Calculated properties

With PBE0-D3(BJ), we obtain for gaseous Si(NHtBu)(NMe2)3 a dipole moment of 0.35 D, a HOMO energy of -5.82 eV, a computed HOMO-LUMO gap of 5.55 eV, a zero-point energy of 1019.5 kJ/mol, a standard entropy at 298 K of 615 J/(mol K) and a harmonic wavenumber of the strongest infrared band of 2974 cm-1.